DFT results

Formula & Space group & Case & Functional & Remark & Result \\
\hline
ordered InP$_{0.25}$Sb$_{0.75}$ & P3m1, #156 & - & DFT-PBEsol & - & average volume per atom 32 Å^3/atom \\
PdTeO3 & P21/m & +0.5% biaxial strain in the (001) plane & rVV10 & - & energy relative to the unstrained structure 0.100 meV per atom; average in-plane stress (σ$_{xx}$ + σ$_{yy}$)/2 (tensile > 0) 0.186 GPa \\
Li$_{2}$CdGeBr$_{6}$ & R3, #146 & - & DFT-r2SCAN & - & average volume per atom 26 Å^3/atom \\
SrCoAl$_{6}$ & P4/mmm, #123 & - & DFT-r2SCAN & - & average volume per atom 19 Å^3/atom \\
YAgS2 & P2/m & - & WC & doubtful & average electron effective mass 0.31 m₀ \\
Be$_{3}$Cd$_{5}$S$_{8}$ & R3m, #160 & - & MS-B86bl & - & computed energy band gap 2.0 eV \\
ScMnNiPt & F-43m & - & DFT-r2SCAN & without LO-TO splitting & highest-frequency Γ mode without LO–TO splitting 255 cm⁻¹ \\
ordered Hf$_{0.5}$Zr$_{0.5}$N & P6$_{3}$/mmc, #194 & - & PET-OMat-S (machine-learned potential) & - & modulus of rigidity (Hill average) 159.1 GPa; isotropic Young's modulus in the Voigt–Reuss–Hill (VRH) scheme 389.9 GPa; elastic constant C$_{11}$ 452.4 GPa; elastic constant C$_{12}$ 136.5 GPa; elastic constant C$_{13}$ 129.0 GPa; elastic constant C$_{33}$ 436.4 GPa \\